First-principles data

[r²SCAN with HSE06 band edges] magnesium aluminum oxide Mg3Al14O24 (Cm, #8), Mg-on-Al antisite, site 4b, x/a = 0.0, y/b = 0.25, z/c = 0.38 (remark: further charges may be stable): transition level ε(0/1-) measured from the VBM = 1.75 eV, transition level ε(0/1-) measured down from the CBM = 4.69 eV
[r²SCAN with HSE06 band edges] YBi(PO4)2 (I-4m2, #119), Y-site Mg (remark: further charges may be stable): PL FWHM (300 K, electron capture, initial charge 0) = 0.75 eV
[r2SCAN] (110) pyrite CoS2 surface, outermost layer S, subsurface Co2S2: directionally averaged tensile surface stress = 2.2 N/m
[r2SCAN] zinc indium tin phosphide ZnIn2SnP4 (I-42m, #121), (110)-oriented surface, outermost layer P, subsurface 2 In, from the bulk band edges: electron affinity = 4.19 eV
[HSE06] (010) C10H8CdClN3O2 surface (P-1, #2), outermost layer Cl, subsurface 2 H, from the bulk band edges: electron affinity = 3.31 eV
[r²SCAN+rVV10 with HSE06 band edges] C20H4F10O6 (P21/c, #14), vacant H site, 4e (0.15, 0.67, 0.42): number of singly occupied orbitals in the +1 charge state = 0.00, number of singly occupied orbitals in the 0 charge state = 1, number of singly occupied orbitals in the -1 charge state = 0.00
[HSE06] C14H7NaO8 (P-1, #2): calculated Eg (1L) = 2.84 eV
[r²SCAN with HSE06 band edges] Cd3(AsO4)2 (P21/c, #14), O-site C, crystallographic site 4e at (0.12, 0.56, 0.11), synthesis conditions most favoring the defect (remark: further charges may be stable): charge-state -2 formation energy (EF at the VB maximum) = 11.91 eV